Formula; Symmetry; Method; Result
B2 Np1 O6; C2, No. 5; r²SCAN+rVV10; "E above hull 0.0 meV/atom; atomisation energy per atom 6.61 eV per atom; calculated density 5.26 g/cm³; ΔEf with SOC -2.768 eV per atom"
Cr1 O3 Sc1; P2_13, No. 198; r²SCAN+U; net spin moment 0.0 μB/atom
La2 Pd1 Rh1; P2_1/m, No. 11; r²SCAN; volume 25 A^3/atom
Ba4Ir3O10; Cmce; r²SCAN; "interband contribution to ε2 at 3 eV 1.7; interband contribution to ε2 at 5 eV 3.7"